r2SCAN+U run on franklinite (zinc iron oxide) finished: magnetic moment per atom = 0.0 μB per atom
r2SCAN+rVV10 run on ScHfN2Cl [P3m1] finished: magnetic moment per atom = 0.0 μB per atom